{"formula": "YPd2Bi", "sg": "Fm-3m", "case": "compare: mixture", "xc": "LDA against the same mixture", "formation energy with respect to competing phases (LDA) [meV atom⁻¹]": 96}
{"formula": "SrTl3", "sg": "Pm-3m", "case": "compare: mixture", "xc": "LDA against the same mixture", "formation energy with respect to competing phases (LDA) [meV atom⁻¹]": 12}
{"formula": "LuHg8Ga", "sg": "R-3m", "case": "compare: mixture", "xc": "LDA against the same mixture", "formation energy with respect to competing phases (LDA) [meV atom⁻¹]": 58}
{"formula": "LiCo2Ge", "sg": "Fm-3m", "case": "compare: mixture", "xc": "LDA against the same mixture", "formation energy with respect to competing phases (LDA) [meV atom⁻¹]": -30}
{"formula": "Zr2AlC MAX phase", "case": "compare: mixture", "xc": "LDA against the same mixture", "formation energy with respect to competing phases (LDA) [meV atom⁻¹]": 25}
{"formula": "CaLaRh2P2", "sg": "Imm2", "case": "compare: mixture", "xc": "LDA against the same mixture", "formation energy with respect to competing phases (LDA) [meV atom⁻¹]": 28}
{"formula": "dilithium hydrogen phosphate (Li2HPO4)", "sg": "Pmn2_1", "case": "compare: mixture", "xc": "LDA against the same mixture", "formation energy with respect to competing phases (LDA) [meV atom⁻¹]": 42}
{"formula": "Ti3B2C2", "sg": "R-3m", "case": "compare: mixture", "xc": "LDA against the same mixture", "formation energy with respect to competing phases (LDA) [meV atom⁻¹]": 4}
{"formula": "BaSn3", "sg": "P63/mmc", "case": "compare: mixture", "xc": "LDA against the same mixture", "formation energy with respect to competing phases (LDA) [meV atom⁻¹]": -46}
{"formula": "NiCu5Al6", "sg": "P-3m1", "case": "compare: mixture", "xc": "LDA against the same mixture", "formation energy with respect to competing phases (LDA) [meV atom⁻¹]": 61}
{"formula": "kotulskite (PdTe)", "sg": "P63/mmc", "case": "compare: mixture", "xc": "LDA against the same mixture", "formation energy with respect to competing phases (LDA) [meV atom⁻¹]": 4}
{"formula": "Li6Ba2Au", "sg": "P4mm", "case": "compare: mixture", "xc": "LDA against the same mixture", "formation energy with respect to competing phases (LDA) [meV atom⁻¹]": 35}
{"formula": "LiCa2NpO6", "sg": "P2_1/c", "case": "compare: mixture", "xc": "LDA against the same mixture", "formation energy with respect to competing phases (LDA) [meV atom⁻¹]": -19}
{"formula": "MgAuIn", "sg": "F-43m", "case": "compare: mixture", "xc": "LDA against the same mixture", "formation energy with respect to competing phases (LDA) [meV atom⁻¹]": -23}
{"formula": "BaAl2TeI6", "sg": "P1", "case": "compare: mixture", "xc": "LDA against the same mixture", "formation energy with respect to competing phases (LDA) [meV atom⁻¹]": 27}
{"formula": "NiAs-type IrSb", "case": "compare: mixture", "xc": "LDA against the same mixture", "formation energy with respect to competing phases (LDA) [meV atom⁻¹]": 112}